TaTiMo2 (C2/m)
functional: r2SCAN
enthalpy of formation: -0.07 eV per atom